Compound & Space group & System & Functional & Remark & Result \\
\hline
Ge on Ga's site with added H near the interface of amorphous Al2O3 on amorphous InGaZnO4 & - & 2.2 Å into the amorphous InGaZnO4 from interface 1 & HISS & one site in one model; not checked against measurements & passivation reaction energy (negative if exothermic) exchanging atoms with H2 molecules (Fermi level at mid-gap of amorphous InGaZnO4) -2.34 eV \\
ferroelectric orthorhombic HfO₂ & - & Ce substituting for Hf (Ce_Hf) & r²SCAN & - & distance from the Ce atom to its nearest neighbour, O (charge -1) 2.21 Å; displacement of the Ce atom from the lattice site (charge -1) 0.12 Å; distance from the Ce atom to its nearest neighbour, O (charge -2) 2.21 Å; displacement of the Ce atom from the lattice site (charge -2) 0.17 Å \\
silanol-terminated SiO₂ (α-cristobalite, (101) face) with 4.9 single ≡Si–OH sites per nm² & - & S atom (in Cl3HMoS; bonded to H and Mo) of the adsorbed product of the step O-MoCl4* + H2S → O-MoCl3(SH)* + HCl (earlier: MoCl5 binds at O-H and loses Cl as HCl), 0.61 nm⁻² coverage & PBEsol ΔSCF on r²SCAN+rVV10 geometries & its lab check passed, but had no case like this; the product may have lower forms & core-level S 2p3/2 binding energy (from the vacuum level of the adsorbate-free surface, calibrated to one measured line) 168.95 eV \\
clean tungsten (110) surface & - & reaction [C6H13S]* + HfCl4 → Cl* + [C6H13S]HfCl3 at a full inhibitor layer of hexanethiol (bound by HexSH → C6H13S* + ½ H2; 6.1 per nm²), lateral cell area 1.48 nm², under 10 Pa of gas & transition-state theory on r²SCAN+rVV10 & not checked against measurements; a higher saddle may lie on the way; an unconfirmed saddle; with estimated vibrations & log10 of the net rate per site in s⁻¹, ignoring competing reactions (150 °C) -25.1; log10 of the net rate per site in s⁻¹, ignoring competing reactions (250 °C) -20.5; log10 of the net rate per site in s⁻¹, ignoring competing reactions (350 °C) -17.3 \\
the gas-phase ion-pair formation e⁻ + RuOI2 → RuOI⁺ + I⁻ + e⁻ & - & - & CCSD(T)//ωB97X-D3(BJ) & not checked against measurements; some of this molecule's thresholds have a large triples correction; a ground state's spin is unsure & thermochemical threshold energy at 0 K 8.42 eV \\
amorphous In-Ga-Zn-O (In:Ga:Zn = 1:3:6) & - & O atom (bonded to 1 In, 1 Ga and 2 Zn; 3.15 Å from the defect) at interstitial H (charge +1; as a hydroxyl; nearest metals Zn at 2.4 Å, Zn at 2.5 Å, Zn at 2.6 Å, Zn at 2.8 Å and Zn at 2.9 Å) & HSE06 on r²SCAN geometries & such values missed their lab check; a learned potential made the glass; includes a lasting rearrangement of the glass & quadrupole coupling C_Q of ¹⁷O 4.95 MHz \\
monoclinic (P21/c) Hf₀.₅Zr₀.₅O₂ with Al on 12.5% and Ge on 6.25% of cation sites and compensating vacancies on 3.12% of O sites & - & fully relaxed, single Hf₁₃Zr₁₃Al₄Ge₂O₆₂ SQS & r²SCAN+rVV10 & - & mean Born effective charge of Al 3.30 e; mean Born effective charge of Hf 5.09 e; mean Born effective charge of Zr 5.13 e; mean Born effective charge of Ge 4.11 e; mean Born effective charge of O -2.49 e \\
Si-Si scission by HF₂⁻(aq) (Si model cluster: Si(SiH₃)₂(OH)-SiH₃) & - & 3 additional explicit water molecules, 1 M etchant, associative mechanism & DLPNO-CCSD(T)/CBS//B3LYP-D4 plus ωB97M-V/SMD solvation & this method missed its lab check; the change with temperature is unreliable; rough, as its top isn't a saddle & log10 of the Eyring rate per bond in s⁻¹ (80 °C, 1 mol/L of etchant) -1.3 \\
polar o-HfO₂ with 6.25% of the cations replaced by Ce & - & (111) thin film, in-plane biaxial strain +3%, one Hf₃₀Ce₂O₆₄ quasirandom supercell, homogeneous ferroelectric switching along the polar/spacer layer-exchange path & r²SCAN+rVV10 & - & mean travel of the anions relative to the cations 0.484 Å; effective charge of an anion over its travel -1.91 e \\
Sr₃Hg₂ & P4/mbm & r2SCAN-optimized geometry & r²SCAN + SOC + Boltzmann transport with a constant mean free path & the same calculation in r2SCAN missed its lab check; a lower, magnetic state may exist; the mean Hall coefficient's sign depends on the scattering that is assumed & apparent carrier density from the size of the mean Hall coefficient at 295 K 3.77 ×10²² cm⁻³; Hall mobility at 295 K per nm of mean free path 0.499 cm²/(V s) \\
AlN in the NaCl (B1) structure containing 4.17% zinc and 2.08% tantalum on the metal sites & - & fully relaxed, single Al₄₅Zn₂TaN₄₈ SQS & DFT-LDA & the same calculation in r2SCAN+rVV10 missed its lab check & energy relative to the wurtzite phase 208.2 meV per formula unit \\
hydroxylated (0001) surface of hexagonal La₂O₃ with 10.0 OH groups per nm² & - & O atom (in ClMoO2; bonded to Mo) of the adsorbed product of the step O-H* + MoO2Cl2 → O-MoO2Cl* + HCl, 0.83 nm⁻² coverage & r²SCAN ΔSCF on r²SCAN+rVV10 geometries & its lab check passed, but had no case like this; one of several forms of this termination; the surface is metastable, as it has a lower form; the product may have lower forms; a little less sure, as it converged slowly & core-level O 1s binding energy (from the vacuum level of the adsorbate-free surface, calibrated to one measured line) 534.51 eV \\
Mo & Im3̄m & H interstitial (Hᵢ), P_H₂ = 1 bar, solid solution only, compounds not considered & RPBE on rescaled r²SCAN geometries & - & log10 of the solubility in H atoms per host atom (100 °C) -13.4; log10 of the solubility in H atoms per host atom (400 °C) -8.7; log10 of the solubility in H atoms per host atom (800 °C) -6.6 \\
zinc-blende AlAs & F-43m & Zn on Al's site, charge -1, no free-carrier scattering, 1e20 defects/cm³ & HSE06 (partly with r²SCAN force constants) + T-matrix and Boltzmann transport & the same calculation in r2SCAN missed its lab check on dopants that give free carriers; the defect's scattering is probably a little low & lattice thermal conductivity at 300 K (free paths limited by boundaries to 20 nm) 7.60 W/(m K); lattice thermal conductivity at 300 K (free paths limited by boundaries to 100 nm) 17.0 W/(m K); lattice thermal conductivity at 300 K (free paths limited by boundaries to 1000 nm) 32.8 W/(m K) \\
appearance of I⁺ from gaseous TaI₃ under electron impact (co-products: TaI₂ + 2 e⁻) & - & - & ωB97M-V//ωB97X-D3(BJ) & not checked against measurements; includes a large, rough spin-orbit shift; a ground state's spin is unsure & thermochemical threshold energy at 0 K 13.63 eV \\
*MoO(OH)Cl₂ → *MoO₂Cl₂ + *H on t-MoSi₂(112) (tetragonal phase, Si-terminated) & - & - & optB88-vdW//rev-vdW-DF2 & the same calculation in rev-vdW-DF2 missed its lab check & activation barrier from the adsorbed reactant 1.32 eV \\
gas-phase oxidative-addition TS for Rh(CH₂CHCH₂)(CO)₂ + SiH₂Cl₂ → RhH(CH₂CHCH₂)(SiHCl₂)(CO)₂ & - & singlet PES & ωB97X-D3(BJ) & - & Si-H distance (breaking bond) 1.69 Å; Si-H Mayer bond order (breaking bond) 0.54; Rh-Si distance (forming bond) 2.43 Å; Rh-Si Mayer bond order (forming bond) 0.62; Rh-H distance (forming bond) 1.67 Å; Rh-H Mayer bond order (forming bond) 0.44 \\
Si & Fd-3m & ordered alloy with Se on 1 of 16 Si sites, neutral Si15Se cell of symmetry F-43m, in tension along [111], other stresses relaxed & RPBE & the structure may change to another form before the highest stress & true tensile stress (at 12.8% tensile strain) 12.0 GPa; true tensile stress (at 13.1% tensile strain) 12.2 GPa; true tensile stress (at 13.8% tensile strain) 12.3 GPa; true tensile stress (at 15% tensile strain) 12.6 GPa; true tensile stress (at 15.9% tensile strain) 12.6 GPa; true tensile stress (at 17.5% tensile strain) 12.5 GPa \\
isolated neutral C–P atom pair & - & lowest electronic state found, classical scattering, repulsive part of the potential, vs. center-of-mass energy & scalar-relativistic Hartree-Fock & not checked against measurements & momentum-transfer cross section (at 100 eV) 1.96 Å²; momentum-transfer cross section (at 300 eV) 0.963 Å²; momentum-transfer cross section (at 1000 eV) 0.393 Å²; momentum-transfer cross section (at 3000 eV) 0.145 Å² \\
polar orthorhombic (Pca21) Hf0.5Zr0.5O2 with Sc on 6.25% of the cation sites and compensating vacancies on 1.56% of the O sites & - & clamped to the polar phase's (001) plane at -3% biaxial strain, in its own lowest orientation, one quasi-random Hf15Zr15Sc2O63 cell & r²SCAN+rVV10 & - & volume per cation site 32.95 Å³; mean in-plane stress (positive if tensile) -5.5 GPa \\
H-covered Ge(110) surface, apart from the reacting sites & - & reaction GeCl4(g) → GeCl3* + Cl* (dissociative adsorption) at two bonded surface atoms (bare Ge and bare Ge), in-plane supercell area 1.36 nm² & HSE06-D3(BJ)//r²SCAN+rVV10 & r2SCAN+rVV10 missed its lab check on barriers & activation barrier (from the adsorbed state) 0.29 eV; transition-state energy (relative to the separated reactants) -0.27 eV; reverse barrier 2.20 eV; overall barrier (largest rise from any state to a later one) 0.29 eV \\
amorphous In-Ga-Zn-O (In:Ga:Zn = 1:2:1) & - & In atom (neighbours O at 2.11, 2.15, 2.19, 2.23, 2.25 and 2.49 Å; nearest metal Ga at 3.20 Å; 4.5 Å from the defect) at an O vacancy holding one H (charge 0; as H on metal; the missing O was bonded to 1 In, 1 Ga and 1 Zn; nearest metals Ga at 1.8 Å, In at 2.1 Å, Zn at 2.5 Å, Ga at 2.9 Å and Zn at 3.1 Å) & HSE06 on r²SCAN geometries & a learned potential made the glass; it may ionize in a larger cell; this form is never the stable one in HSE06 & net s spin on the atom (in its PAW sphere) 0.007 electrons; net p spin on the atom (in its PAW sphere) 0.003 electrons; net d spin on the atom (in its PAW sphere) 0.001 electrons \\
alpha-Al₂O₃ & - & vacancy-Ge pair (Vac_O–Ge_Al), ground-state configuration in each charge state & HSE & not checked against measurements & relaxation volume (charge +1, Fermi level at the valence band top) 1.3 Å³; relaxation volume (charge +1, Fermi level at the conduction band bottom) 9.5 Å³; slope of the formation energy with tensile biaxial strain in the (001) plane (charge +1, Fermi level at the valence band top) 52 meV/%; slope of the formation energy with tensile strain under uniaxial stress along [100] (charge +1, Fermi level at the valence band top, minimum over orientations) -26 meV/%; slope of the formation energy with tensile strain under uniaxial stress along [100] (charge +1, Fermi level at the valence band top, maximum over orientations) 58 meV/% \\
a-WO₃ surface (4.1 OH nm⁻²) representing the native oxide of tungsten & - & reaction [C4H9S]* + MoCl5 → Cl* + [C4H9S]MoCl4 at a full inhibitor layer of butanethiol (bound by BuSH + OH* → C4H9S* + H2O; 4.1 per nm²), lateral cell area 1.46 nm², under 10 Pa of gas & transition-state theory on r²SCAN+rVV10 & not checked against measurements; a lower path may exist; an unconfirmed saddle; one patch of a glass that a learned potential made; with estimated vibrations & Arrhenius activation energy of the reaction from the adsorbed state (400 °C) 0.98 eV; log10 of the prefactor of the reaction from the adsorbed state in s⁻¹ (400 °C) 12.5; log10 of the rate constant of the reaction from the adsorbed state in s⁻¹ (400 °C) 5.1; log10 of the reaction probability per collision (400 °C) -7.5 \\